We ran rev-vdW-DF2 on Mo(CO)6 adsorbed on Mo(110) precovered with 9.1 NH per nm² (1.75 nm² cell) and found that its Bader charge on the adsorbate (net) is -3.17 e, its change in work function due to adsorption is 0.88 eV and its maximum harmonic vibrational wavenumber of the adsorbate is 1963 1/cm.
We ran rev-vdW-DF2 on CH$_{3}$NC(CH$_{3}$)NCHO adsorbed on the Cu(111) surface and found that its Bader charge on the adsorbate (net) is -0.55 e, its change in work function due to adsorption of one adsorbate per 0.9 nm² is -1.58 eV and its maximum harmonic vibrational wavenumber of the adsorbate is 3072 1/cm.
We ran r2SCAN+rVV10 on NH adsorbed on β-Si3N4(0001) with 6.0 NH2 and 6.0 NH per nm² (molecularly adsorbed at 0.67 per nm²) (remark: at best metastable, as a reacted form is lower in r2SCAN+rVV10) and found that its Bader charge on the adsorbate (net, positive for electron loss) is -0.50 e, its ΔE$_{vac}$ on adsorption is 0.17 eV and its absolute Hirshfeld spin moment of the adsorbate is 0.00 μB.
When Mo(OH)Cl4 adsorbed on Mo/Si-terminated tetragonal MoSi2(110) is calculated with rev-vdW-DF2, the Bader charge on the adsorbate (net) is -1.35 e, the change in work function due to adsorption of one adsorbate per 1.25 nm² is 1.13 eV and the maximum harmonic vibrational wavenumber of the adsorbate is 3610 1/cm.
When the AlCl₄ adsorbate on the Al/Ni-terminated NiAl(110) facet is calculated with rev-vdW-DF2, the Bader charge on the adsorbate (net) is -0.88 e, the change in work function due to adsorption of one adsorbate per 0.94 nm² is 0.86 eV and the maximum harmonic vibrational wavenumber of the adsorbate is 557 1/cm.
When pyrrole adsorbed on fluorinated monoclinic HfO2(-111), with 18.3 F per nm² (molecularly adsorbed at 0.76 per nm²) is calculated with r2SCAN+rVV10 (remark: the surface is metastable, as it has a lower form; a bond of the surface opens), the Bader charge on the adsorbate (net, positive for electron loss) is 0.14 e and the ΔE$_{vac}$ on adsorption is -0.38 eV.
When InCp adsorbed on hydroxylated β-Ga2O3(010), with 5.8 terminal OH and 5.8 bridging OH per nm² (coverage 0.73 per nm², intact) is calculated with r2SCAN+rVV10, the Bader charge on the adsorbate (net, positive for electron loss) is 0.07 e and the ΔE$_{vac}$ on adsorption is -0.24 eV.
When Sn(NMe2)4 adsorbed on bare α-quartz SiO2(0001), closed by siloxane bridges (molecularly adsorbed at 0.70 per nm²) is calculated with r2SCAN+rVV10, the Bader charge on the adsorbate (net, positive for electron loss) is 0.04 e and the ΔE$_{vac}$ on adsorption is -0.30 eV.
We ran rev-vdW-DF2 on Ir(CH$_{2}$CCH$_{2}$)(CO)$_{3}$ adsorbed on the Ir(111) surface (remark: some starts fell apart, so it may be short-lived) and found that its Bader charge on the adsorbate (net) is -0.41 e, its change in work function due to adsorption of one adsorbate per 1.61 nm² is 0.00 eV and its maximum harmonic vibrational wavenumber of the adsorbate is 3018 1/cm.
When CCCC adsorbed on the Al-terminated RuAl(100) surface is calculated with rev-vdW-DF2, the Bader charge on the adsorbate (net) is -3.60 e, the change in work function due to adsorption of one adsorbate per 1.07 nm² is 0.81 eV and the maximum harmonic vibrational wavenumber of the adsorbate is 1765 1/cm.
We ran rev-vdW-DF2 on the Hf(HCl)NCl$_{3}$ adsorbate on the Hf/N-terminated HfN(100) facet (remark: the program warned about an electronic state) and found that its Bader charge on the adsorbate (net) is -1.45 e, its change in work function due to adsorption of one adsorbate per 1.03 nm² is 0.74 eV and its maximum harmonic vibrational wavenumber of the adsorbate is 2609 1/cm.
We ran rev-vdW-DF2 on RuF adsorbed on Ru(0001) with an C precoverage of 3.9 nm⁻² (A = 1.02 nm²) (remark: the search may have missed a lower arrangement of the layer) and found that its Bader charge on the adsorbate (net) is 0.12 e, its change in work function due to adsorption is 0.33 eV and its maximum harmonic vibrational wavenumber of the adsorbate is 629 1/cm.
When IrI2 adsorbed on Al/Ir-terminated IrAl(110) is calculated with rev-vdW-DF2, the Bader charge on the adsorbate (net) is -1.17 e, the change in work function due to adsorption of one adsorbate per 1.02 nm² is -0.25 eV and the maximum harmonic vibrational wavenumber of the adsorbate is 197 1/cm.
We ran rev-vdW-DF2 on CH3CNHCH2 adsorbed on Rh(111) and found that its Bader charge on the adsorbate (net) is -0.18 e, its change in work function due to adsorption of one adsorbate per 1.01 nm² is -0.97 eV and its maximum harmonic vibrational wavenumber of the adsorbate is 3279 1/cm.
When Ta(N(CH3)2)3(NH3) adsorbed on N-terminated ε-TaN(10-11) is calculated with rev-vdW-DF2, the Bader charge on the adsorbate (net) is 0.07 e, the change in work function due to adsorption of one adsorbate per 1.96 nm² is -1.05 eV and the maximum harmonic vibrational wavenumber of the adsorbate is 3432 1/cm.
When SiHCl3 adsorbed on Si(111), with one CH3 on each top Si atom (coverage 0.87 per nm², intact) is calculated with r2SCAN+rVV10, the Bader charge on the adsorbate (net, positive for electron loss) is 0.00 e and the ΔE$_{vac}$ on adsorption is -0.23 eV.
We ran rev-vdW-DF2 on AlCl₂(ads) on Ni(111) (remark: some starts fell apart, so it may be short-lived) and found that its Bader charge on the adsorbate (net) is 0.55 e, its change in work function due to adsorption of one adsorbate per 0.85 nm² is 0.41 eV and its maximum harmonic vibrational wavenumber of the adsorbate is 537 1/cm.
We ran rev-vdW-DF2 on SiBr$_{2}$I adsorbed on the Si-terminated TaSi$_{2}$(10-12) surface (remark: some starts fell apart, so it may be short-lived) and found that its Bader charge on the adsorbate (net) is -0.47 e, its change in work function due to adsorption of one adsorbate per 1.53 nm² is 0.14 eV and its maximum harmonic vibrational wavenumber of the adsorbate is 398 1/cm.
We ran r2SCAN+rVV10 on the O adatom on GaN(0001) with 0.75 ML NH$_{2}$ and 0.25 ML NH$_{3}$ (per top-layer Ga atom) (areal density of adsorbates: 0.95 nm⁻²) (remark: the slab has an unscreened polarization field) and found that its Bader charge on the adsorbate (net, positive for electron loss) is -0.77 e, its ΔE$_{vac}$ on adsorption is 0.49 eV and its absolute Hirshfeld spin moment of the adsorbate is 0.00 μB.
We ran rev-vdW-DF2 on the SiC adsorbate on the Co/Si-terminated CoSi(100) facet and found that its Bader charge on the adsorbate (net) is -1.32 e, its change in work function due to adsorption of one adsorbate per 1.17 nm² is 0.02 eV and its maximum harmonic vibrational wavenumber of the adsorbate is 828 1/cm.
We ran rev-vdW-DF2 on Ni(CO)$_{2}$ adsorbed on the Si-terminated NiSi$_{2}$(111) surface and found that its Bader charge on the adsorbate (net) is -0.21 e, its change in work function due to adsorption of one adsorbate per 1.15 nm² is 0.26 eV and its maximum harmonic vibrational wavenumber of the adsorbate is 2008 1/cm.
We ran r2SCAN+rVV10 on aniline adsorbed on hydroxylated bixbyite In2O3(111), with 3.4 bridging OH per nm² (molecularly adsorbed at 0.56 per nm²) (remark: a bond of the surface opens) and found that its Bader charge on the adsorbate (net, positive for electron loss) is 0.12 e and its ΔE$_{vac}$ on adsorption is 0.01 eV.
When Sn(NMe2)4 adsorbed on bare W(110) (molecularly adsorbed at 0.88 per nm²) is calculated with r2SCAN+rVV10 (remark: at best metastable, as a reacted form is lower in r2SCAN+rVV10), the Bader charge on the adsorbate (net, positive for electron loss) is -0.79 e and the adsorbate-induced work function change is -1.16 eV.
When a cyclo[C(CH)CCCHCH] adsorbate on PtSi(011) with Si termination (axes b < a < c) is calculated with rev-vdW-DF2, the Bader charge on the adsorbate (net) is -1.49 e, the change in work function due to adsorption of one adsorbate per 1.58 nm² is -0.38 eV and the maximum harmonic vibrational wavenumber of the adsorbate is 3130 1/cm.